Calculated properties

| compound | symmetry | system | functional | remark | closest palladium–arsenic distance, charge state +1 [angstrom] | off-center displacement of Pd (charge state +1) [angstrom] | closest palladium–arsenic distance, charge state 0 [angstrom] | off-center displacement of Pd (charge state 0) [angstrom] | closest palladium–arsenic distance, charge state -1 [angstrom] | off-center displacement of Pd (charge state -1) [angstrom] |
|---|---|---|---|---|---|---|---|---|---|---|
| InAl3As4 | P-43m | Pd on In's site, an ordered alloy | r²SCAN | this charge state isn't settled | 2.45 | 0.14 | 2.49 | 0.01 | 2.47 | 0.14 |